DFT results

When gallium incorporated on the silicon sublattice in beta-Si3N4 (q = -1) is calculated with r2SCAN, the N Bader charge (one atom, 3.4 Å from the defect center) is -2.33 e.